Simulation summary

Task: estimate the PBEsol result for the (110) facet of blue gold (AuIn$_{2}$) (film thickness 6.9 Å) (remark: doubtful).
Answer: density of states within about 0.2 eV of the Fermi level 0.400 states/eV per atom

Q: What does WC give for monoclinic Zn$_{3}$Tl$_{3}$Al$_{2}$GaO$_{12}$ [#8] (remark: doubtful: it includes the strain energy of another functional's geometry)?
A: The formation energy is -1.74 eV/atom.

Task: estimate the rev-vdW-DF2 result for NbZrHfVO₈ [I4̄].
Answer: net magnetic moment 0.17 μB/atom

Task: estimate the LDA result for TiMoW2Fe8 [P3m1].
Answer: density 11.62 g/cm³, mean distance to the nearest neighbour 2.391 Å, lattice constant a 4.602 Å, lattice constant c 7.470 Å, mean distance from Mo to its 16 nearest neighbours 2.718 Å and mean distance from W to its 16 nearest neighbours 2.719 Å

Task: estimate the SevenNet-0+D3(BJ) (machine-learned potential) result for Mg2Cd2ZnHgO6 [Cm].
Answer: shear modulus (Hill average) 24.48 GPa, Young's modulus (Hill average) 68.17 GPa, highest zone-centre vibration of the computed cell 540.8 cm⁻¹, energy of mixing from MgCdZnO3 and MgCdHgO3 in the Cm structure 7.994 meV/atom, Poisson's ratio (Hill average) 0.392 and longitudinal speed of sound in a polycrystal 4.742 km/s

Task: estimate the PET-OMAD-S (machine-learned potential) result for TaW2Mo [Cmm2].
Answer: bulk modulus 255 GPa

Q: What does PET-MAD-S 1.6 (machine-learned potential) give for the (10$\bar{1}$0) facet of wurtzite ZnS [#186] (film thickness 6.6 Å)?
A: The surface energy is 0.49 J/m2.

Task: estimate the PBE result for the (001) facet of C54-TiSi$_{2}$ (film thickness 12.8 Å).
Answer: work function 3.74 eV
Experimentally, TiSi2 (Fddd) has a work function of 3.95 eV.